First-principles data

## VB$_2$(10$\bar{1}$2)/AgAlO$_2$(10$\bar{1}$0) junction
r2SCAN+rVV10 results
shortest nearest-neighbour distance across the interface: 1.85 Å
interface dipole potential: -0.56 eV

## Gd$_2$BiO$_2$(101)/Na$_2$Se(110) junction
r2SCAN+rVV10 results
shortest nearest-neighbour distance across the interface: 2.24 Å
interface dipole potential: -0.44 eV

## Pm-3m TbHg(110) on Fm-3m CaF2(110)
r2SCAN+rVV10 results
shortest nearest-neighbour distance across the interface: 2.43 Å
interface dipole potential: 2.79 eV

## TaN(11$\bar{2}$0) [P$\bar{6}$m2]/Ca$_2$GeO$_4$(010) junction
r2SCAN+rVV10 results
shortest nearest-neighbour distance across the interface: 2.03 Å
interface dipole potential: 2.64 eV

## Zr$_5$Te$_6$(10$\bar{1}$1)/PtAs$_2$(100) junction
r2SCAN+rVV10 results
shortest nearest-neighbour distance across the interface: 2.54 Å
interface dipole potential: -1.03 eV

## P-6m2 MoP(10-10) on Fd-3m Ge(100)
r2SCAN+rVV10 results
shortest nearest-neighbour distance across the interface: 2.31 Å
interface dipole potential: 0.98 eV

## Im-3m Mo(100) on Cc BiScO3(010)
r2SCAN+rVV10 results
shortest nearest-neighbour distance across the interface: 1.93 Å

## hexagonal YSi$_2$(10$\bar{1}$1)/Ge$_2$Sb$_2$Te$_5$(0001) junction
r2SCAN+rVV10 results
shortest nearest-neighbour distance across the interface: 3.00 Å
interface dipole potential: -0.09 eV